DFT results

- Ba4SiAs4 [No. 137]: r2SCAN+rVV10 formation energy -1.21 eV per atom
- VCo2Pd [No. 166]: r2SCAN magnetisation 0.26 T, spin polarisation at Fermi level -57 %
- La3HfSb5 [P63/mcm]: r2SCAN+rVV10 bulk modulus 66 GPa
- Sc3Ta3Ru10B4 [No. 38]: r2SCAN electrons per atom (filled shells, B 2p) 2.4, band centre from the Fermi level (filled shells, B 2p) -3.97 eV
- Sc4Ti2Si3N3 [No. 15]: r2SCAN field gradient Vzz (Ti) 1.27 ×10²¹ V/m², field gradient's asymmetry (Ti) 0.29, quadrupole coupling size (Ti) 7.60 MHz, highest NQR line (Ti) 1.61 MHz
- SbKr3F11 [No. 2]: r2SCAN+rVV10 mean Bader charge (Sb) 3.39 e, mean Bader charge (Kr) 1.03 e, mean Bader charge (F) -0.59 e
- C13H18BrClO3 [No. 4]: HSE06 calculated band gap 5.44 eV
- Rb2PbSnCl6 [No. 14]: HSE06 calculated least direct gap 2.65 eV, calculated band gap with spin-orbit coupling 1.96 eV, calculated least direct gap with spin-orbit coupling 1.96 eV
- Mg2V2O7 [No. 15]: r2SCAN mean electron effective mass 5.00 electron masses
- BaCu5P3 [No. 63]: r2SCAN field gradient Vzz (Ba) 3.75 ×10²¹ V/m², field gradient's asymmetry (Ba) 0.43, quadrupole coupling size (Ba) 21.4 MHz, highest NQR line (Ba) 11.0 MHz
- GdTiGe [P4/nmm]: r2SCAN interband ε2 (3 eV) 12, interband ε2 (5 eV) 8.7
- C17H18FeO [P1]: r2SCAN+rVV10 shifted to the HSE06 gap refractive index at long wavelengths 1.76, electronic permittivity 3.10, refractive index at 589 nm 1.79, birefringence at long wavelengths 0.079, birefringence at 589 nm 0.096, Abbe number 32